Relaxed structures from a DFT study of F on O's site next to Ga on Mg's site in MgO (Fm-3m)

They can include metastable forms and reference structures, such as a clean host or a free molecule. Learned potentials proposed many of the starting structures, and made any amorphous part.

A periodic cell (FGaMg79O79), relaxed in r2SCAN:
160
Lattice="4.2038 8.4076 -8.4076 8.4076 8.4076 4.2038 8.4076 -8.4076 4.2038" pbc="T T T"
Mg 4.213 6.315 -6.304
O 6.306 6.301 -6.281
Mg 8.398 6.315 -6.3
O 8.413 8.408 -6.278
Mg 8.398 10.5 -6.3
Mg 6.306 8.408 -6.095
O 8.41 2.107 -4.208
Mg 10.504 2.103 -4.215
Mg 4.204 4.212 -4.204
O 6.308 4.202 -4.201
Mg 8.41 4.205 -4.203
O 10.514 4.202 -4.203
O 4.207 6.313 -4.198
Mg 6.308 6.283 -4.176
O 8.41 6.307 -4.192
Mg 10.51 6.304 -4.199
O 12.608 6.309 -4.201
Mg 8.431 8.408 -4.172
O 10.515 8.408 -4.191
Mg 12.61 8.408 -4.197
O 8.41 10.508 -4.192
Mg 10.51 10.511 -4.199
O 12.608 10.506 -4.201
O 10.514 12.613 -4.203
O 6.308 8.408 -4.138
O 2.101 2.282 -2.157
Mg 6.363 0 -2.118
O 8.419 0 -2.104
Mg 10.51 0 -2.104
O 12.605 0 -2.081
Mg 4.205 2.105 -2.122
O 6.324 2.115 -2.102
Mg 8.415 2.107 -2.106
O 10.516 2.094 -2.115
Mg 12.62 2.092 -2.1
O 14.713 2.107 -2.078
O 4.218 4.222 -2.102
Mg 6.309 4.201 -2.098
O 8.413 4.203 -2.103
Mg 10.514 4.194 -2.106
O 12.614 4.195 -2.109
Mg 14.712 4.202 -2.096
O 6.309 6.302 -2.093
Mg 8.411 6.301 -2.093
O 10.513 6.305 -2.095
Mg 12.614 6.302 -2.1
O 14.713 6.303 -2.101
O 8.418 8.408 -2.086
Mg 10.517 8.408 -2.096
O 12.612 8.408 -2.094
Mg 14.718 8.408 -2.102
Mg 8.411 10.514 -2.093
O 10.513 10.51 -2.095
Mg 12.614 10.513 -2.1
O 14.713 10.512 -2.101
Mg 10.514 12.622 -2.106
O 12.614 12.62 -2.109
Mg 14.712 12.613 -2.096
O 10.511 -4.167 -0.026
Mg 6.31 -2.099 -0.006
O 8.408 -2.095 -0.002
Mg 10.509 -2.092 -0.01
Mg 4.256 0 -0.034
O 6.319 0 0.009
Mg 8.41 0 0.004
O 10.503 0 0.002
Mg 12.588 0 0.025
O 4.175 2.073 -0.012
Mg 6.31 2.099 -0.006
O 8.408 2.095 -0.002
Mg 10.509 2.092 -0.01
O 12.614 2.094 0.006
Mg 14.715 2.124 0.028
Mg 2.101 2.155 -0.036
Mg 4.202 4.207 -0.006
O 6.298 4.192 0
Mg 8.407 4.193 -0.001
O 10.511 4.167 -0.026
Mg 12.612 4.195 0
O 14.716 4.205 0.003
Mg 16.817 4.202 0.001
Mg 6.298 6.3 0.002
O 8.403 6.297 -0.006
Mg 10.511 6.268 -0.001
O 12.616 6.298 -0.009
Mg 14.72 6.304 0
O 16.818 6.301 -0.004
Mg 18.912 6.305 -0.011
Mg 8.376 8.408 0.002
O 10.512 8.408 0.023
Mg 12.647 8.408 -0.001
O 14.745 8.408 -0.024
Mg 16.819 8.408 -0.008
O 18.902 8.408 0
Mg 10.511 10.548 -0.001
O 12.616 10.517 -0.009
Mg 14.72 10.511 0
F 2.104 0 0.458
O 10.509 6.125 2.046
O 8.229 8.408 2.046
O 12.788 8.408 2.047
O 4.199 -4.191 2.099
Mg 6.299 -4.195 2.099
O 8.39 -4.181 2.101
Mg 10.508 -4.143 2.086
O 6.295 -2.095 2.101
Mg 8.397 -2.094 2.102
O 10.506 -2.087 2.102
Mg 12.615 -2.098 2.107
Mg 6.302 0 2.111
O 8.403 0 2.108
Mg 10.501 0 2.107
O 12.6 0 2.106
Mg 14.71 0 2.119
O 6.295 2.095 2.101
Mg 8.397 2.094 2.102
O 10.506 2.087 2.102
Mg 12.615 2.098 2.107
O 14.717 2.105 2.11
Mg 10.508 4.143 2.086
O 4.199 4.191 2.099
Mg 6.299 4.195 2.099
O 8.39 4.181 2.101
O 12.626 4.185 2.102
Mg 14.717 4.207 2.106
O 16.82 4.204 2.1
O 6.286 6.285 2.099
Mg 8.405 6.301 2.081
Mg 12.613 6.303 2.082
O 14.732 6.292 2.102
Mg 16.822 6.301 2.098
O 18.924 6.313 2.088
Ga 10.51 8.408 2.103
O 8.435 -6.333 4.189
Mg 8.407 -4.197 4.197
O 10.507 -4.188 4.211
Mg 10.506 -2.097 4.21
O 12.604 -2.103 4.204
O 10.504 0 4.208
Mg 12.6 0 4.198
O 14.681 0 4.181
Mg 10.506 2.097 4.21
O 12.604 2.103 4.204
Mg 14.706 2.108 4.206
O 16.811 2.111 4.198
Mg 8.407 4.197 4.197
O 10.507 4.188 4.211
Mg 12.609 4.201 4.198
O 14.706 4.215 4.204
Mg 16.814 4.215 4.203
O 8.435 6.332 4.189
Mg 10.509 6.252 4.167
O 12.583 6.334 4.192
Mg 12.605 -2.113 6.303
O 12.603 0 6.297
Mg 14.656 0 6.285
Mg 12.605 2.113 6.303
O 14.694 2.122 6.303
Mg 16.813 2.107 6.285
Mg 16.762 0 8.368
